Calculated properties

orthorhombic Si$_2$N$_2$O (Cmc2$_1$), fluorine-for-oxygen substitution complexed with an oxygen vacancy (FO–VO), charge +1, C1 but nearly Cs symmetry, atom: the defect's F, with 2 Si as neighbours | r2SCAN | ∠(Si–F–Si): 154 degrees
diamond cubic Si (Fd-3m), Ge on Si's site next to interstitial F, charge +1, C1 but nearly Cs symmetry, atom: the defect's F, with 2 Si as neighbours | r2SCAN | ∠(Si–F–Si): 173 degrees